Computed values

[r²SCAN] Rb2SrCaAs2 (space group P-4m2), neutral Rb-on-Sr antisite, 24-atom cell: net magnetic moment of the simulation cell (spin only) = 1 Bohr magnetons, largest single-site spin moment (m_max) = 0.168 Bohr magnetons
[rev-vdW-DF2] HfZr₂TaSe₈ (space group C2/m, #12), P dopant on a Se site (PSe) (site 4 of 4), site fraction 1/16: DOS near EF (about ±0.4 eV) = 0.331 states/eV per atom
[LDA] Cu₄Zn₈Sn (space group C2/m, #12), Al dopant on a Zn site (AlZn) (14-fold site), site fraction 1/16 (remark: doubtful: it includes the strain energy of another functional's geometry): substitution energy E_sub = -0.15 eV
[r²SCAN] Hf₂GaAl₃ (space group R3̄m, #166): DOS near EF (about ±0.4 eV) = 0.321 states/eV per atom
[AM05] L12 NbRu₃, vanadium dopant on a Nb site, site fraction 1/8 (remark: doubtful: it includes the strain energy of another functional's geometry): substitution energy E_sub = 0.15 eV
[HSE03+SOC] TiZnBi, film, in (001) orientation,, ~14 Å thick ({001} of the parent tetragonal lattice), outermost Bi replaced by Sb: calculated bandgap energy = 0.00 eV
[GGA-PBEsol] CoPdHf3Si4 (space group Cm): calculated bandgap energy = 0.00 eV
[r²SCAN] TiZrCN (space group R3m), O substituting for N, 1 in 7: substitution energy E_sub = -2.02 eV